| crystal | symmetry | case | theory | ionization energy [eV] |
|---|---|---|---|---|
| Rb2ZrBr6 (111) | Fm-3m | d_slab = 6.1 Å | HSE06 | 7.2 |
| CsMgTlCl6 (11-20) | P312 | d_slab = 13.3 Å | HSE06 | 8.0 |